First-principles data

r2SCAN+D3(BJ) predicts that triclinic C16H4F6P2Se2 [P-1] (at 1.5 GPa) has a harmonic average of the effective mass of holes over crystal directions of 1.903 m₀.